Computed values

| Formula | Space group | Method | Computed least direct gap [eV] |
|---|---|---|---|
| NbMoO5(OH) | P1, triclinic | hybrid DFT (HSE06) | 3.48 |
| trisodium dithiophosphate (Na3PO2S2) | Cm, monoclinic | hybrid DFT (HSE06) | 5.20 |